First-principles data

According to HSE06, the PbSe2Sn(11-20) surface [R-3m] (thickness t = 13.0 Å) has an E_vac − E_VBM of 4.73 eV.